Calculated properties

| Formula | Space group | Case | Functional | Average κL at 300 K [W m⁻¹ K⁻¹] | κL (⊥ c, 300 K) [W m⁻¹ K⁻¹] | κl,avg (300 K, no isotope scattering) [W m⁻¹ K⁻¹] |
|---|---|---|---|---|---|---|
| GaAl₂P₂Sb | I-4m2 | at 3 GPa | PET-OMat-S (machine-learned potential) | 21.61 | 25.50 | 22.08 |